Calculated properties

In the lab, unstrained CoPd (Fm-3m) shows a saturation moment per atom of 1.16 μB (extrapolated to 0 K and infinite field, magnetic induction). WC predicts that CoPd (#166) (biaxially strained by -1.5% in the (10-10) plane) has a net magnetic moment μ of 1.08 μB/atom.

HSEsol gives HfVO4 (#26) a net magnetic moment μ of 0.17 μB/atom.

GGA-PBE gives Co21Ga2B6 (#225) a net magnetic moment μ of 0.72 μB/atom.

r²SCAN predicts that NaAgCrF6 (P321) has a net magnetic moment μ of 0.22 μB/atom.

PBE+U gives EuSi4O9 (P-6c2) a net magnetic moment μ of 0.50 μB/atom.

r2SCAN+rVV10 gives a sheet of VOCl (+2% biaxial strain in its plane) a net magnetic moment μ of 0.67 μB/atom.

In the lab, Ni (fcc, Fm-3m) at ambient pressure shows a saturation moment per atom of 0.6 μB. LDA gives hexagonal close-packed nickel (under 4.5 GPa pressure) a net magnetic moment μ of 0.61 μB/atom.

GGA-PBEsol gives FeNi7 (#12) a net magnetic moment μ of 0.87 μB/atom.

GGA-PBEsol gives Ru3O4 (#227) a net magnetic moment μ of 0.09 μB/atom.

GGA-PBEsol gives CdSnCu2O4 (#44) (remark: not the ground state) a net magnetic moment μ of 0.08 μB/atom.

GGA-PBE gives Hf2Ti2VSi3 (#6) (under biaxial strain of +1.5% in the (010) plane, other dimensions fixed) a net magnetic moment μ of 0.08 μB/atom.

GGA-PBE gives HfTi2VO8 (#8) (biaxially strained by -1.5% in the (001) plane) a net magnetic moment μ of 0.08 μB/atom.